Simulation summary

[HSE06+D3] Na4SrBi2 (space group I41/amd): calculated Eg = 0.84 eV
[r2SCAN+rVV10] Li2GeSe3 (space group Cc): calculated Eg = 2.11 eV